Computed values

ZrPt2CoSi4 [Pm] by LAK → mean atomic volume 15 Å3/atom
Sc2YAlO6 [P-6m2] by LDA → electron effective mass 0.61 m₀
monoclinic MnTiO$_{3}$F$_{2}$ [P2$_{1}$/m] by PBE+U → largest local spin magnetic moment μ$_{spin}$ 3.710 μB
trigonal Ti$_{2}$S$_{3}$Se [P3m1], -1.6% equibiaxial strain in (0001) by PBE+D3(BJ) → mean atomic volume 19 Å3/atom
monoclinic InSc$_{2}$Y$_{2}$N$_{5}$ [C2/m] by r2SCAN → calculated minimum direct band gap 1.623 eV
tetragonal CuZrSiAs [P4/nmm], -1% equibiaxial strain in (001) by PBEsol → mean atomic volume 16 Å3/atom
tetragonal AgSrSH [P4/nmm], at the lattice parameters of SrAgSF by HSE06@PBE → calculated electronic band gap 2.3 eV
trigonal NiCoFeMn [P3m1] by PBEsol → ΔE$_{f}$ 0.0 eV atom⁻¹
rhombohedral CoRuV$_{2}$Si$_{2}$ [R$\bar{3}$m], -1.5% equibiaxial strain in (0001) by PBE → density of states within about 0.2 eV of the Fermi energy 0.893 states/eV per atom
NbRu [P4/mmm], +1.2% shear strain between [110] and [001] by PBE → density of states within about 0.2 eV of the Fermi energy 1.212 states/eV per atom, Fermi velocity averaged over the Fermi surface 4.445 10⁵ m/s, energy relative to the unstrained structure 0.389 meV per atom, tangential stress 0.625 GPa
hexagonal CrSi$_{2}$, -1.2% uniaxial deformation along [0001] by PBEsol → lowest zone-centre optic mode frequency (negative when imaginary) 205.5 cm⁻¹
PtTe$_{2}$, two-dimensional crystal, +0.75% uniaxial strain along the shortest lattice vector by PBE0@PBE → calculated minimum direct band gap 1.897 eV